We ran PET-OMAD-S (machine-learned potential) on B2 RbBr (110) (14.4 Å slab) and found that its surface energy is 0.16 J m-2.
We ran PET-OMAD-S+D3(BJ) (machine-learned potential) on the (110) surface of AlN (F-43m) (6.2 Å film) and found that its surface energy is 2.82 J m-2.
When PbSi4Ge5 (100) (I-4m2) (4.1 Å slab) is calculated with PET-OMat-S (machine-learned potential), the surface energy is 0.66 J m-2.
We ran DFT-LDA on Al3P2As (11-20) (P3m1) (5.9 Å slab) (remark: doubtful: it includes the strain energy of another functional's geometry) and found that its surface energy is 1.09 J m-2.
When Cr3S4-type FeTi2S4 (001) (15.8 Å slab) is calculated with SevenNet-0 (machine-learned potential), the surface energy is 0.40 J m-2.
When the (001) facet of IrGe (iridium germanide) (Pnma) (6.3 Å slab) is calculated with DFT (PBEsol), the surface energy is 1.69 J m-2.
When the (010) facet of TiTaNbMo3 intermetallic (Cmm2) (6.8 Å slab) is calculated with r2SCAN+rVV10 (remark: doubtful: it includes the strain energy of another functional's geometry), the surface energy is 2.85 J m-2.
When the (100) facet of HfTi5N6 (hafnium titanium nitride) (C2/m) (13.5 Å slab) is calculated with DFT (PBE) (remark: doubtful: it includes the strain energy of another functional's geometry), the surface energy is 2.82 J m-2.
When anti-NiAs-type NbN (10-10) (5.2 Å slab) is calculated with DFT (PBEsol) (remark: doubtful: it includes the strain energy of another functional's geometry), the surface energy is 2.53 J m-2.
When the (010) surface of TiIrO4 (Cmmm) (9.8 Å film) is calculated with PET-OMAD-S (machine-learned potential), the surface energy is 0.92 J m-2.
When the (11-20) facet of InScO3 (indium scandium oxide) (P3m1) (11.8 Å slab) is calculated with DFT (PBEsol), the surface energy is 1.32 J m-2.
When gamma-TiCu (110) (8.8 Å slab) is calculated with DFT (PBE), the surface energy is 1.79 J m-2.
We ran PET-OMat-S+D3(BJ) (machine-learned potential) on the (100) surface of SiGeO4 (P21) (4.3 Å film) and found that its surface energy is 0.58 J m-2.
We ran DFT (PBE) on the (010) facet of GaAl2As3 (gallium aluminum arsenide) (Imm2) (18.3 Å slab) and found that its surface energy is 0.73 J m-2.
We ran DFT-LDA on the (11-20) facet of YTaC2 (yttrium tantalum carbide) (R-3m) (4.9 Å slab) and found that its surface energy is 3.11 J m-2.
When Ga3As2Sb (010) (Imm2) (6.3 Å slab) is calculated with SevenNet-l3i5 (machine-learned potential), the surface energy is 0.59 J m-2.
We ran DFT (PBE) on GaAl2P2As (010) (Imm2) (17.8 Å slab) and found that its surface energy is 0.92 J m-2.
We ran MACE-MPA-0+D3(BJ) (machine-learned potential) on wurtzite CdTe (10-10) (P63mc) (16.2 Å slab) and found that its surface energy is 0.30 J m-2.
We ran PET-MAD-S 1.6 (machine-learned potential) on the (100) facet of Cs2PdI6 (cesium palladium iodide) (I4/mmm) (13.8 Å slab) and found that its surface energy is 0.12 J m-2.
We ran DFT (PBE) on the (110) facet of MoNiSi (molybdenum nickel silicide) (F-43m) (7.9 Å slab) and found that its surface energy is 1.71 J m-2.
We ran MACE-MPA-0 (machine-learned potential) on θ-Al2O3 (001) (5.5 Å slab) and found that its surface energy is 0.88 J m-2. As measured, Al2O3 (phase not stated) has a mean surface energy of 0.905 J/m² (face).
When ordered PtGe0.5Si0.5 (001) (P21/c) (3.7 Å slab) is calculated with DFT-LDA (remark: doubtful: it includes the strain energy of another functional's geometry), the surface energy is 1.22 J m-2.
When the (11-20) surface of Li2NbBiO6 (R-3) (5.2 Å film) is calculated with DFT (r2SCAN), the surface energy is 0.98 J m-2.
When ordered Mg0.6Zn0.4O (100) (C2/m) (13.0 Å slab) is calculated with DFT (PBEsol), the surface energy is 2.61 J m-2.
When SnSi2CGe2 (11-20) (P3m1) (7.5 Å slab) is calculated with DFT (PBE) (remark: doubtful: it includes the strain energy of another functional's geometry), the surface energy is 0.99 J m-2.
We ran DFT (PBE) on the (111) facet of Mg3Lu intermetallic (Pm-3m) (13.0 Å slab) (remark: doubtful: it includes the strain energy of another functional's geometry) and found that its surface energy is 0.86 J m-2.
When the (001) facet of galena (PbS) (18.0 Å slab) is calculated with DFT (PBE), the surface energy is 0.16 J m-2.
We ran DFT (PBEsol) on the (110) facet of VNiSi (vanadium nickel silicide) (F-43m) (3.8 Å slab) and found that its surface energy is 2.25 J m-2.
We ran DFT (PBEsol) on α′-Ag3In (111) (7.2 Å slab) and found that its surface energy is 0.85 J m-2.
When the (010) surface of Mg2Zn4S3Te3 (Cm) (12.4 Å film) is calculated with PET-OMat-S+D3(BJ) (machine-learned potential), the surface energy is 0.31 J m-2.
We ran DFT (PBE) on the (110) surface of Si2SnGe (P4/mmm) (10.9 Å film) and found that its surface energy is 0.28 J m-2.
When 2H-Ag (0001) (9.5 Å slab) is calculated with DFT (PBEsol), the surface energy is 0.98 J m-2. In the lab, Ag (Fm-3m) shows a mean surface energy of 1.14 J/m² (crystal-vapour).